Simulation summary

Formula  Symmetry  Functional  Result
Sr$_2$LaVO$_6$  Cmc2$_1$  r²SCAN  computed least direct gap 3.00 eV
CsCu2ClF5  Cc  r²SCAN  computed least direct gap 0.19 eV
SrCd(CO$_3$)$_2$  R$\bar{3}$  HSE  computed least direct gap 6.09 eV
NaThReH$_6$  F$\bar{4}$3m  HSE  computed least direct gap 3.08 eV
Cs2HgPb  Cmcm  HSE  computed least direct gap 0.71 eV
MnAsO4  C2/c  r²SCAN+U  computed least direct gap 1.32 eV
Mn2SnCl6  Pnnm  r²SCAN+U  computed least direct gap 3.56 eV
Al$_2$SeS$_2$  C2/m  HSE  computed least direct gap 1.55 eV; density 3.30 g/cm³; energy above competing phases 85 meV/atom
K$_3$PdP$_2$I  Cmcm  HSE  computed least direct gap 2.18 eV
SbPO$_4$  I4$_1$  HSE  computed least direct gap 4.57 eV
SrCu$_2$S$_2$  C2/m  HSE  computed least direct gap 2.14 eV
AgRe$_3$Se$_5$  P$\bar{1}$  HSE  computed least direct gap 0.98 eV
Lu2BiO4Br  Amm2  r²SCANh  computed least direct gap 3.58 eV; density 8.45 g/cm³
BaCaCdP$_2$  Cmc2$_1$  HSE  computed least direct gap 1.64 eV; density 4.39 g/cm³; energy above competing phases 42 meV/atom
Ca2VO4  I41/amd  r²SCAN+U  computed least direct gap 0.85 eV
AgCoS$_2$  P6$_3$/mmc  HSE  computed least direct gap 2.24 eV
Cs2AgGaF6  R-3m  HSE  computed least direct gap 4.96 eV
Tl2TcBr6  Fm-3m  r²SCAN  computed least direct gap 1.75 eV
RaPa$_2$O$_6$  P4/mmm  HSE  computed least direct gap 4.93 eV
RbGe3AsS5  P1  HSE  computed least direct gap 2.13 eV
La(CN$_2$)F  Cmcm  HSE  computed least direct gap 3.98 eV; density 4.96 g/cm³; energy above competing phases -5 meV/atom
Tl2AgCuTe2  Pmn2_1  HSE  computed least direct gap 1.01 eV
PtI$_3$Cl  Cc  r²SCAN+rVV10  computed least direct gap 0.84 eV
Li2BaTiO4  Ama2  HSE  computed least direct gap 6.14 eV
SrCd(O$_2$)$_2$  I4$_1$/a  HSE  computed least direct gap 3.88 eV; density 5.40 g/cm³
RbWMo$_2$S$_3$  Pm  r²SCAN+rVV10  computed least direct gap 0.25 eV
Na$_2$MgSe$_2$  Ibam  HSE  computed least direct gap 3.07 eV; density 2.96 g/cm³; energy above competing phases 4 meV/atom
glaucochroite (CaMnSiO$_4$)  -  r²SCAN  computed least direct gap 2.68 eV
sulvanite-type Cu3TaS4  P-43m  HSE  computed least direct gap 3.44 eV
Rb$_2$AgCl$_3$  Pnma  HSEsol  computed least direct gap 4.36 eV; density 3.58 g/cm³; energy above competing phases -18 meV/atom
NbBr4  Fdd2  HSE  computed least direct gap 1.13 eV
HfZr$_2$O$_6$  P4$_2$/nmc  HSE  computed least direct gap 5.86 eV